When a palladium interstitial defect (Pd_{i}) in HfSiO4 (No. 141) is calculated with DD-RSH-CAM, the distance between Pd and its nearest neighbor Si in the -4 charge state is 2.32 Å.